Within DFT (r2SCAN), Ni6RuPt5 [Immm] is found to have an atomic volume of 13.0 Å3/atom.
SrAlPuO6 [P-31c] was studied in DFT (r2SCAN), where its atomic volume equals 14.0 Å3/atom.